Calculated properties

Q: What does DFT (PBEsol) give for MoWN2 (molybdenum tungsten nitride) (P4/mmm)?
A: The theoretical E_gap is 0.00 eV.

Task: estimate the r2SCAN meta-GGA result for HfTiB4 (hafnium titanium boride) (P6/mmm).
Answer: theoretical E_gap 0.00 eV

Q: What does HSE06@PBE give for zinc-blende ZnS (F-43m) ((001) in-plane biaxial strain of +3%, no out-of-plane cell relaxation)?
A: The theoretical E_gap is 2.81 eV.
Experimentally, unstrained ZnS (zincblende, F-43m) has a band gap of 3.66 eV (300 K, direct).

Task: estimate the PBE0@PBE result for wurtzite aluminum arsenide (P63mc) (biaxial ε_∥ = -1.5%, (0001) plane).
Answer: theoretical E_gap 2.90 eV
Measurements on unstrained AlAs (zincblende, F-43m) find a band gap of 2.15 eV (300 K, indirect, excitonic gap, photoluminescence).

Q: What does revPBE give for PdNi7Si4 (palladium nickel silicide) (P-3m1) (under an applied pressure of 5 GPa)?
A: The theoretical E_gap is 0.00 eV.

Task: estimate the GLLB-SC result for scandium aluminate (ScAlO3) (R3m) (uniaxially strained by +2% along [11-20], zero transverse strain).
Answer: theoretical E_gap 7.26 eV

Task: estimate the DFT (PBE) result for K2MgCrF6 (potassium magnesium chromium fluoride) (I4/mmm) (under an applied pressure of 5 GPa).
Answer: theoretical E_gap 0.86 eV

Q: What does DFT-LDA give for Cd2TiSnO6 (cadmium titanium tin oxide) (R3) (biaxial ε_∥ = -0.8%, (0001) plane)?
A: The theoretical E_gap is 2.09 eV.

Q: What does HSE06@PBE give for MgZnAl4O8 (F-43m)?
A: The theoretical E_gap is 6.38 eV.

Q: What does HSE06 hybrid DFT give for La2NiS4 (I4/mmm)?
A: The theoretical E_gap is 0.00 eV.

Task: estimate the rSCAN result for Ti3Se4Te2 (P-3m1).
Answer: theoretical E_gap 0.00 eV

Task: estimate the HSE06 hybrid DFT result for Hg3Zn3S5Se (P3m1) (+2% biaxial strain in the (0001) plane, other dimensions held).
Answer: theoretical E_gap 0.64 eV

Task: estimate the HSE06@PBE result for Li2MgSi2O6 (R-3).
Answer: theoretical E_gap 5.29 eV

Q: What does GW (G0W0 from LDA) give for greenockite (cadmium sulphide)?
A: The theoretical E_gap is 1.99 eV.
When it is measured, the band gap is 2.42 eV (hexagonal).

Task: estimate the DFT (PBE) result for VO2 (P42nm) (remark: not the ground state).
Answer: theoretical E_gap 0.00 eV
Measurements on VO2 (monoclinic M1, P21/c) find a band gap of 0.7 eV (approximate, insulating phase below 68 C).

Q: What does DFT (PBE) give for the Lu-Pt-Cd compound LuPtCd2 (P4/mmm) (keeping the LuPtIn2 lattice)?
A: The theoretical E_gap is 0.00 eV.